Computed values

| Compound | System | Theory | Remark | Result |
|---|---|---|---|---|
| M-phase (P21/c) HfO₂ (010) film with 6 layers of metal ions and vacuum on both sides | each face with 1 extra O in peroxide form per 26 Å² surface cell | r2SCAN+rVV10 | not checked against measurements | expansion (+) or contraction (−) of the 1–2 cation layer spacing relative to bulk (numbering starts at the outermost layer, both faces averaged) -8.8 %; expansion (+) or contraction (−) of the 2–3 cation layer spacing relative to bulk (numbering starts at the outermost layer, both faces averaged) 1.8 %; expansion (+) or contraction (−) of the 3–4 cation layer spacing relative to bulk (numbering starts at the outermost layer, both faces averaged) -0.8 % |
| M-phase (P21/c) ZrO₂ (1̄11) film with 5 layers of metal ions and vacuum on both sides | 2×1 in-plane supercell, unpassivated | r2SCAN+rVV10 | this method missed its lab check | expansion (+) or contraction (−) of the 1–2 cation layer spacing relative to bulk (numbering starts at the outermost layer, both faces averaged) 0.5 %; expansion (+) or contraction (−) of the 2–3 cation layer spacing relative to bulk (numbering starts at the outermost layer, both faces averaged) 0.2 % |
| a free-standing (011) film of 8 cation layers cut from monoclinic (P21/c) Hf0.5Zr0.5O2 | Hf and Zr in alternate planes, with 3 H2O taken up on each face per 38 Å² cell | r2SCAN+rVV10 | not checked against measurements; sensitive to the arrangement of H | Δd_1,2/d_bulk (cation layers counted from the higher-vacuum-level face) 4.6 %; Δd_2,3/d_bulk (cation layers counted from the higher-vacuum-level face) -1.5 %; Δd_3,4/d_bulk (cation layers counted from the higher-vacuum-level face) 2.8 %; Δd_4,5/d_bulk (cation layers counted from the higher-vacuum-level face) -0.8 %; Δd_5,6/d_bulk (cation layers counted from the higher-vacuum-level face) 2.8 %; Δd_6,7/d_bulk (cation layers counted from the higher-vacuum-level face) -1.6 % |